| compound | space group | method | density [g/cm³] | energy above competing phases [meV/atom] | cohesive energy [eV/atom] | states at Fermi level [per eV per atom] |
|---|---|---|---|---|---|---|
| Sn2CdAs2 | R-3m | r²SCAN+rVV10 | 6.84 | 40 | 2.96 | 0.26 |